Computed values

| formula | space group | case | theory | remark | result |
|---|---|---|---|---|---|
| GaAlSb2 | P3m1 | - | GW (G0W0@PBE) | - | calculated bandgap 0.93 eV |
| Ga2Al2NSb3 | Pm | - | MACE-MPA-0 (machine-learned potential) | - | volume per atom 24.9 Å³ per atom |
| Hg3SSe2 | I-4m2 | on the lattice of Cd3SSe2 | SevenNet-0 (machine-learned potential) | without LO-TO splitting | highest optical phonon frequency at Γ 221 1/cm |
| Ir2NiCu | I4/mmm | - | DFT-PBE | - | basal-plane ρλ 5.469 10⁻¹⁶ Ω m²; ρλ product along [001] 7.164 10⁻¹⁶ Ω m² |
| PbSi2N4 | Pm | - | PET-MAD-S 1.6 (machine-learned potential) | - | E_f -0.28 eV atom⁻¹ |
| B2 HfCo | - | - | DFT-PBEsol | not the ground state | average band velocity magnitude at EF 3.657 10⁵ m/s; spin polarisation near the Fermi level -10.58 % |
| Hg2Zn2SeSTe2 | P3m1 | +1.5% uniaxial strain along [0001] | Stillinger-Weber (force field) | - | volume per atom 27.5 Å³ per atom |
| GeC | Imm2 | - | vdW-DF-cx | - | calculated bandgap 0.00 eV |
| GeSnSe4 | - | two-dimensional crystal | DFT-HSE06 | - | EA 5.35 eV |
| Ga3P2N | Cc | - | PET-MAD-S 1.6 (machine-learned potential) | - | volume per atom 16.8 Å³ per atom |
| SnCdSe2 | - | two-dimensional crystal, +0.75% uniaxial strain along a shortest lattice vector | DFT-r2SCAN | doubtful | EA 4.02 eV |
| KY3S3TeSe | P-6 | - | DFT-PBEsol | - | E_f -1.32 eV atom⁻¹ |